crystal  symmetry  system  method  remark  result
gas-phase ion-pair formation e⁻ + Et2S2 → CH3CH2S⁺ (rearranged) + CH3CH2S⁻ + e⁻  -  parent molecule: diethyl disulfide  PBE0-D3(BJ)//ωB97X-D3(BJ)  not checked against measurements  thermochemical threshold at 0 K 8.19 eV
amorphous indium gallium zinc oxide with an atomic ratio of In:Ga:Zn = 1:1:4  -  metal atom (of those within 4 Å) whose 1s level changes most at interstitial H (charge +1)  r2SCAN ΔSCF  not checked against measurements; a learned potential made the glass; without the cell's charged background, about 0.2 eV higher per unit of positive charge; most sites include a lasting rearrangement of the glass  In 3d XPS binding-energy shift from the element's average in the defect-free film (mean over 4 In-occupied sites) 0.42 eV; lowest In 3d chemical shift from the mean indium binding energy in the defect-free film (4 sites where the atom is indium) 0.11 eV; In 3d core-level shift (CLS) from the mean In 3d BE of the defect-free film, maximum across the 4 sites that are In 0.72 eV
a 3-layer stack of MoSe2 in AbA CaC AbA stacking  -  sites lettered from the bottom, anions in capitals, in an applied vertical field D/ε0, positive upward, atoms held fixed, steps are vacuum above minus below, without the applied field's own drop  DFT (LDA)  not checked against measurements  step in electrostatic potential at an applied E-field of -2 V nm⁻¹ -3385.8 mV; step in electrostatic potential at an applied E-field of -1 V nm⁻¹ -1692.7 mV; step in electrostatic potential at an applied E-field of -0.4 V nm⁻¹ -677.1 mV; step in electrostatic potential at an applied E-field of 0 V nm⁻¹ 0.0 mV; step in electrostatic potential at an applied E-field of 0.4 V nm⁻¹ 677.1 mV; step in electrostatic potential at an applied E-field of 1 V nm⁻¹ 1692.7 mV
vacant W site in amorphous Ru₄₆W₂₈N₂₆  -  site-averaged  PBEsol on r2SCAN geometries  not checked against measurements; a learned potential made the glass; only 2 sites gave a value; sites were chosen for an easy hop of the host's atom  E_f (vs. bulk W) 2.45 eV
copper  Fm3̄m  W_Cu center  DFT (r2SCAN)  -  net Bader charge of tungsten 0.61 e; W magnetic moment 0.0 μB; relaxation volume ΔV_rel 5.9 Å³; minimum W-Cu distance 2.57 Å
tetragonal (P42/nmc) HfO₂ doped with 6.25 at.% Ti (cation basis)  -  epitaxially strained to the (111) plane of the polar phase at -2% biaxial strain, in its own lowest-energy orientation, single Hf₃₀Ti₂O₆₄ SQS  r2SCAN+rVV10  the tetragonal cell is distorted, and is tetragonal only on average  Z*(Ti), mean 4.92 e; Z*(Hf), mean 5.12 e; Z*(O), mean -2.55 e
substitutional fluorine impurity (F_O) in amorphous In-Ga-Zn-O of composition In:Ga:Zn = 1:2:1  -  charge -1, as a fluoride ion, with two electrons trapped near it, with F bonded to Ga at 1.87 Å, In at 2.39 Å  DFT (r2SCAN)  a learned potential made the glass; in a larger cell the conduction band may take its electrons  ω_max of the defect (harmonic, host fixed) 432 cm^-1; Bader charge of that F -0.80 e
adatom of carbon on the NbSi₂(101̄2) surface terminated by silicon atoms  -  1.0 × 10¹⁴ C atoms/cm², lowest-energy position  rev-vdW-DF2  -  height h of C above the top atoms of the bare surface -0.50 Å; shortest d(C–Si) 1.86 Å; Bader charge of the carbon atom -2.23 e
bromellite (beryllia)  -  Znᵢ center  hybrid DFT (HSE06)  a lower state may be missing; a further charge may be stable; this method missed its lab check  lowest thermodynamically stable charge state -4 e
Hf3Ni7  P-1  r2SCAN structure, axes a < b < c  LAK + Boltzmann transport with a constant mean free path  not checked against measurements  transverse Lorentz-force magnetoresistance Δρ/ρ (mean over three axes, B × MFP = 100 T nm) 3.2 %; transverse Lorentz-force magnetoresistance Δρ/ρ (mean over three axes, B × MFP = 1000 T nm) 72 %; three-axis-averaged longitudinal orbital magnetoresistance at Bλ = 100 T·nm 1.9 %; three-axis-averaged longitudinal orbital magnetoresistance at Bλ = 1000 T·nm 36 %
c-C(CH₂CH₃)(O)CHCHCHCH/Ru(0001)  -  -  rev-vdW-DF2  -  q_Bader(ads) -0.84 e; ΔΦ_ads at an area of 1.02 nm² per adsorbate -0.97 eV; harmonic ν_max of the adsorbate 3050 cm^-1
Σ7 (111) twist grain boundary in diamond-cubic Si  -  -  DFT (PBEsol)  not checked against measurements; the cut leaves faces that lie above the crystal's plain ones; may depend on the cell's size  work of separation into two free surfaces 2.64 J/m²
heavily Bi-doped Si₃Ge (P-4m2) with 6.25% substitution on the Ge sublattice (7.5×10²⁰ cm⁻³)  -  ordered alloy, periodically repeated neutral dopants, lattice constants fixed at the undoped r2SCAN values, no SOC  DFT (r2SCAN)  not checked against measurements  doping-induced shift of the lowest level of the split conduction band edge -0.198 eV; unfolding weight of the lowest-energy CBM sublevel 88 %; dopant-induced shift of the second-lowest CBM sublevel 0.258 eV; spectral weight of the second-lowest sublevel of the split CBM 9 %
amorphous In-Ga oxide (In:Ga = 1:5)  -  O atom (bonded to 3 Ga; 2.88 Å from the defect) at an O vacancy (charge 0; the missing O was bonded to 1 In and 2 Ga; nearest metals In at 1.5 Å, Ga at 1.8 Å, Ga at 2.5 Å, Ga at 3.4 Å and Ga at 3.7 Å)  DFT (r2SCAN)  not checked against measurements; a learned potential made the glass; with the core hole its sign may differ  initial-state O 1s binding energy relative to the average for oxygen in the defect-free film 0.24 eV; initial-state ΔBE(O 1s) vs. the same atom without the defect -0.17 eV
Ga₂O₃ with an amorphous structure  -  O atom (bonded to 3 Ga; 3.39 Å from the defect) at an O vacancy (charge +2; the missing O was bonded to 3 Ga; nearest metals Ga at 2.1 Å, Ga at 2.4 Å, Ga at 3.0 Å, Ga at 3.2 Å and Ga at 3.5 Å)  DFT (r2SCAN)  not checked against measurements; a learned potential made the glass; the structure isn't a minimum in HSE06; includes a lasting rearrangement of the glass; without the cell's charged background, about 0.2 eV higher per unit of positive charge; with the core hole its sign may differ  initial-state O 1s binding energy relative to the average for oxygen in the defect-free film 0.23 eV; initial-state ΔBE(O 1s) vs. the same atom without the defect -0.02 eV
β-silicon nitride  -  Hᵢ-C_Si complex, charge -1, atom: C with 1 H at 1.09 Å and 3 N at 1.48 to 1.54 Å, part of the defect  DFT (r2SCAN)  -  C Bader charge q (ground state) 0.92 e
fluorinated wurtzite ZnO(10-10), with 11.9 F per nm²  -  band of the symmetric Zn-F stretch of F bonded to two Zn (mixed with the skeletal bend at Zn bonded to two F and two O; 4 modes per cell), 1.3 nm² supercell  r2SCAN+rVV10  such values missed their lab check in r2SCAN+rVV10  lowest harmonic normal-mode frequency within the band 407 cm^-1; harmonic wave number of the uppermost mode in the band 439 cm^-1
α-quartz SiO2(0001) with 9.7 geminal silanols per nm²  -  etch step (*O)2SiF2 + H2O(g) → (*O)SiF2(OH) + *OH (H2O breaking the Si-O back bond), 1.44 nm² cell  transition-state theory on RPBE//r2SCAN+rVV10  r2SCAN+rVV10 missed its lab check on barriers  log10 of the rate of passing over the activation barrier in s⁻¹ per available site, gas reactant at 1 Torr, 250 °C -11.0; log10 of the rate of passing over the activation barrier in s⁻¹ per available site, gas reactant at 1 Torr, 600 °C -5.8; log10 of the kinetic constant in s⁻¹ for the adsorbed molecule passing over the barrier at 25 °C -15.5; log10 of the kinetic constant in s⁻¹ for the adsorbed molecule passing over the barrier at 250 °C -4.0; log10 of the kinetic constant in s⁻¹ for the adsorbed molecule passing over the barrier at 600 °C 2.2
InGaZnO₄ with an amorphous structure  -  Ga atom (bonded to 4 O; 3.97 Å from the defect) at interstitial H (charge -1; as H on metal; nearest metals Zn at 1.6 Å, In at 2.1 Å, Zn at 2.8 Å, In at 3.0 Å and Ga at 3.3 Å)  DFT (r2SCAN)  such values missed their lab check; a learned potential made the glass; usually not the lowest form at this charge  ⁷¹Ga C_Q 6.2 MHz; EFG asymmetry parameter η 0.55
3C-SiC crystal (F-43m) with 1.5×10²¹ bismuth atoms per cubic centimeter incorporated on 3.12% of its silicon sites  -  periodic dopants in the neutral charge state, lattice vectors of the r2SCAN-relaxed undoped host, spin-orbit effects omitted  LAK on r2SCAN geometries  not checked against measurements  carrier group velocity at the Fermi surface divided by that of the pristine host band, corrected for the array's zone folding 0.99; band-unfolding weight on the Fermi surface 97 %; Bi-derived fraction of the band at the Fermi level E_F 4.7 %; site-projected band weight at the Fermi surface (replaced atom, before doping) 2.3 %
an isolated pair of neutral O and Zr atoms  -  lowest electronic state found, relative to the separate atoms  scalar-relativistic r2SCAN  not checked against measurements; r2SCAN's free Zr atom has a configuration that isn't the lowest in CCSD(T)  energy relative to the separated atoms at R = 1.4 Å -3.955 eV; energy relative to the separated atoms at R = 1.5 Å -6.345 eV
Cu₂O(100) with bridging OH at an areal density of 5.6/nm², standing in for copper's native oxide  -  reaction O-H* + Hf(OtBu)4 → O-Hf(OtBu)3* + tBuOH (Hf(OtBu)4 = tetrakis(tert-butoxo)hafnium), 1.43 nm² surface unit cell  r2SCAN+rVV10  this method missed its lab check on barriers; crowded by its periodic images; includes a rearrangement of the surface  transition-state energy relative to the adsorbed state 0.37 eV
free pair of neutral cadmium and thallium atoms  -  sign convention: + for a positive Tl end, state: lowest found  scalar-relativistic r2SCAN  -  dipole moment at R = 0.9 Å 0.70 D; dipole moment at R = 1 Å -0.68 D; dipole moment at R = 1.1 Å 1.10 D; dipole moment at R = 1.2 Å 0.34 D; dipole moment at R = 1.3 Å 0.00 D; dipole moment at R = 1.4 Å -0.04 D
a vacancy of W in free-standing monolayer WSe2 (2H) under 4% biaxial tension  -  -  dielectric-dependent range-separated hybrid r2SCAN  such values missed their lab check  ε(+/0) − E_v 0.22 eV; E_c − ε(+/0) 1.74 eV; (+1/0) charge transition level relative to the vacuum level -5.63 eV; ε(0/−) − E_v 1.22 eV; E_c − ε(0/−) 0.74 eV; (0/-1) charge transition level relative to the vacuum level -4.63 eV
reaction Ni(Me-amd)2* → Ni(Me-amd)* + Me-amd* on Ni-terminated δ-Ni2Si(100) (axes b < a < c) precovered with 6.4 CH3 per nm²  -  1.57 nm² cell, Me-amd: N,N'-dimethylacetamidinate  harmonic transition-state theory on optB88-vdW//rev-vdW-DF2  the same calculation in rev-vdW-DF2 missed its lab check on clean surfaces' barriers; the barrier may be too high, as the path starts above the reactants' lowest state; the saddle has no imaginary mode on a rigid slab; the surface itself rearranges; the layer rearranges into a higher form than its reference, and a lower one may exist; DFT didn't follow the whole path; the saddle is mainly another motion than the bond's breaking; may be too fast, as any rise to the separated fragments isn't counted  base-10 logarithm of the reaction probability per incident gas molecule at 300 °C, if not blocked by the layer -0.3
W(001)/o-Hf₀.₅Zr₀.₅O₂/W(001) heterostructure with excess O at an areal density of 6.0 nm⁻²  -  added Al atom (bonded to 4 O at 1.80 to 1.85 Å; 3.1 Å into the orthorhombic Hf0.5Zr0.5O2 from the electrode's outer plane that the polarization points towards) at Al on Zr's site (3.1 Å into the orthorhombic Hf0.5Zr0.5O2 from the electrode's outer plane that the polarization points towards) in a stack  r2SCAN ΔSCF  atoms' shifts narrowly missed their lab check; one small model of the interface; the stack has a lower, rebuilt form; the oxide's binding energies are probably too high  Al 2p BE (vs. E_F, calibrated to one measured line) 74.70 eV
Ir(111) (clean surface)  -  C atom (bonded to H, 2 C and Ir; one of 6 alike) of intact adsorbed (1,3-cyclohexadiene)(methylcyclopentadienyl)iridium, adsorption density 0.98 nm⁻²  PBEsol ΔSCF on r2SCAN+rVV10 geometries  its lab check passed, but had no case like this; partly dissociated, with a bond stretched by over 18%  C 1s BE (vs. E_F, one-point calibration to experiment) 284.60 eV
ordered Hf₀.₅Zr₀.₅O₂  Pc  Cu_Hf center, polar orthorhombic phase, Hf and Zr in alternate (001) planes, charge +2, spin 3/2, about C1 symmetry, nucleus: Cu with 4 O at 1.80 to 1.87 Å, part of the defect, 2.78 Å from the atom with the most spin  DD-PBE0 on HSE06 geometries  transition-metal guests' couplings missed their lab check; a lower, rearranged state exists  ⁶³Cu isotropic hyperfine constant -5.10 MHz; dipolar ⁶³Cu hyperfine coupling A_dip (A∥ = A_iso + 2A_dip) 1.27 MHz
gas-phase NbBr₅ + CH₃ abstraction product complex before separation into NbBr₄ and CH₃Br  -  doublet state  PW6B95-D3(BJ)//ωB97X-D3(BJ)  not checked against measurements  enthalpy relative to the separated reactants at 298 K -115.7 kJ/mol
interstitial-type O defect in an electrode/dielectric/electrode stack of TiN(001) and amorphous SiO₂ with 1.7 more O per square nanometre  -  2.2 Å deep in the electrode from interface 1, areal density 8.6×10¹³ cm⁻²  hybrid DFT (HSE06)  one site in one model; the defect moves or rebonds away from this site  Q_Bader(O) -1.46 e
pristine TiN(100)  -  F atom (bonded to Ti of the surface) of the adsorbed product of the step MoF6 → MoF5* + F*, adsorption density 0.86 nm⁻²  RPBE ΔSCF on r2SCAN+rVV10 geometries  its lab check passed, but had no case like this; the program warned about the relaxation's electronic state; may be in another magnetic state; the product may have lower forms  F 1s BE (vs. E_F, one-point calibration to experiment) 683.46 eV
indium gallium oxide (amorphous, 1 In per 2 Ga)  -  O atom (bonded to 2 In and 1 Ga; 3.60 Å from the defect) at an O vacancy (charge 0; the missing O was bonded to 2 In and 2 Ga; nearest metals Ga at 1.5 Å, In at 1.9 Å, In at 2.3 Å, Ga at 2.5 Å and Ga at 3.4 Å)  DFT (r2SCAN)  such values missed their lab check; a learned potential made the glass  ¹⁷O quadrupole coupling constant (C_Q) 3.92 MHz; EFG asymmetry parameter η 0.60